{"formula": "Au2RhLu", "sg": "P4/mmm", "xc": "LDA", "formation energy [eV per atom]": -0.75}
{"formula": "nickel disilicide", "sg": "Cmce", "observed": "NiSi2 (Fm-3m): formation enthalpy -0.326 eV/atom (298 K)", "xc": "r²SCAN", "formation energy [eV per atom]": -0.28}
{"formula": "AgPtIn2", "sg": "P4/mmm", "xc": "optB88-vdW", "formation energy [eV per atom]": -0.15}
{"formula": "B2NP", "sg": "P3m1", "xc": "MACE-MPA-0 (machine-learned potential)", "formation energy [eV per atom]": -0.29}
{"formula": "Li2CS3", "sg": "P2_1/m", "xc": "vdW-DF2", "formation energy [eV per atom]": -0.72}
{"formula": "TiZrN", "sg": "Cmmm", "xc": "LDA", "remark": "doubtful: it includes the strain energy of another functional's geometry", "formation energy [eV per atom]": -1.55}
{"formula": "Ca2Rh3Zn", "sg": "R-3m", "xc": "rVV10", "formation energy [eV per atom]": -0.51}
{"formula": "Zr2S", "sg": "P-3m1", "xc": "SevenNet-l3i5 (machine-learned potential)", "formation energy [eV per atom]": -1.12}
{"formula": "In2AuNi", "sg": "R3m", "xc": "GGA-PBEsol", "formation energy [eV per atom]": 0.09}
{"formula": "PdPtAl2", "sg": "P4/mmm", "xc": "HSE06", "formation energy [eV per atom]": -1.08}
{"formula": "Ta3MoW4", "sg": "P4/mmm", "xc": "HSE06", "formation energy [eV per atom]": -0.11}
{"formula": "Zn5SSe3Te", "sg": "R3m", "xc": "GGA-PBEsol", "formation energy [eV per atom]": -0.62}
{"formula": "TaWGeSi3", "sg": "Cm", "xc": "PET-OMAD-S (machine-learned potential)", "formation energy [eV per atom]": -0.38}
{"formula": "AlTaTiN", "sg": "P-6m2", "xc": "PET-MAD-S 1.6 (machine-learned potential)", "formation energy [eV per atom]": -1.04}
{"formula": "Zn2Sn2Se3Te", "sg": "C2", "xc": "r²SCAN", "remark": "doubtful: it relaxed to a cell whose proportions differ from the given one's by over 8%", "formation energy [eV per atom]": -0.45}
{"formula": "Au4PdY", "sg": "F-43m", "xc": "r²SCAN+SOC", "formation energy [eV per atom]": -0.53}
{"formula": "Al2Ga2PAs3", "sg": "Pmm2", "xc": "AM05", "remark": "doubtful: it includes the strain energy of another functional's geometry", "formation energy [eV per atom]": -0.38}
{"formula": "InPt6Ge", "sg": "I-42m", "xc": "HSE06", "formation energy [eV per atom]": -0.47}
{"formula": "LiAg2SbTe4", "sg": "I-42m", "xc": "GGA-PBEsol", "formation energy [eV per atom]": -0.13}
{"formula": "BaZrSb2O8", "sg": "P-3m1", "xc": "LDA", "formation energy [eV per atom]": -2.32}
{"formula": "Pb5SrTe6", "sg": "C2/m", "xc": "HSE06", "formation energy [eV per atom]": -0.71}
{"formula": "Rh3Ir", "sg": "I4/mmm", "xc": "r²SCAN+rVV10", "formation energy [eV per atom]": -0.02}
{"formula": "Ni4SiAs3", "sg": "P-6m2", "xc": "HSE06", "remark": "doubtful: it includes the strain energy of another functional's geometry", "formation energy [eV per atom]": -0.37}
{"formula": "AuTi3N", "sg": "Pm-3m", "xc": "r²SCAN", "formation energy [eV per atom]": -1.15}